Computed values

compound & system & method & remark & final-state term of ΔE_B(Hf 4f) relative to the same atom in the defect-free model [eV] \\
\hline
m-HfO₂(001) on a-SiO₂ & Hf atom (bonded to 6 O at 1.90 to 2.64 Å; 2.5 Å from the defect's centre; 0.8 Å into the monoclinic HfO2 from the interface) at an O vacancy (charge +1; spin moment 1 μB; 2.6 Å into the monoclinic HfO2 from the interface) in a stack & PBEsol ΔSCF on HSE06 geometries & atoms' shifts narrowly missed their lab check; one small model of the interface; includes a move of the unpaired electrons, which photoemission may not show; the frozen core made Hf's shifts 21% too large in test molecules & -0.22 \\
amorphous HfO₂ film on amorphous Al₂O₃ & Hf atom (bonded to 6 O at 2.04 to 2.24 Å; 2.3 Å from the defect's centre; 3.7 Å into the amorphous HfO2 from the interface) at an O vacancy (charge +1; spin moment 1 μB; 4.1 Å into the amorphous HfO2 from the interface) in a stack & PBEsol ΔSCF on HSE06 geometries & atoms' shifts narrowly missed their lab check; one small model of the interface; includes a wider rearrangement of the stack; includes a move of the unpaired electrons, which photoemission may not show; the frozen core made Hf's shifts 21% too large in test molecules & -0.56 \\